Simulation summary

Crystal	Space group	Case	Theory	Remark	Result
hexagonal ordered W0.5Mo0.5Te2	No. 187	+3% biaxial strain in (0001), no Poisson relaxation	HSE06@PBE	-	calculated band gap 0.9 eV
tetragonal BaPbHf2O6	No. 123	under 5 GPa	GLLB-SC	-	electron band mass 0.78 mₑ
tetragonal ordered Cd0.2Mg0.8O	No. 119	(001) biaxial strain, ε = +1.6%	r2SCAN	doubtful	direction-averaged hole mass mh (harmonic mean) 1.660 mₑ
orthorhombic HfMoTi2O8	No. 21	-	LDA	-	magnetic moment 0.1 μ_B/atom
α-germanium monosulfide	-	+2% uniaxial deformation along [001], cell otherwise fixed	rev-vdW-DF2	-	average nearest-neighbour interatomic distance 2.463 Å; shortest Ge–neighbor distance in the first coordination shell 2.463 Å; maximum first-shell Ge–neighbour separation r_max 2.467 Å
PbZnS2	Cm	on the lattice of PbCdS2	rev-vdW-DF2	-	average nearest-neighbour interatomic distance 2.426 Å; average of the 5 shortest interatomic distances from the Zn site 2.765 Å
orthorhombic Al3BP2As2	No. 25	-	PBE	-	E_f -0.3 eV/atom
CuPt-ordered InGaSb2	R3m	-1.5% biaxial strain in the (0001) plane	r2SCAN	-	average volume per atom 31 Å3/atom